crystal  theory  formation enthalpy [eV atom⁻¹]
ordered cubic perovskite lead indium niobate  MS2  -1.81